Computed values

Within DFT (PBEsol), Ni7Cd2B7 (Cmcm) (compare: mixture) is found to have a V_PBEsol of 9.34 Å3/atom and an E_form at the PBEsol level of -0.237 eV per atom.

trigonal Y2GeI2 (P3m1) was studied in r2SCAN+rVV10, where its heat of formation equals -1.4 eV per atom.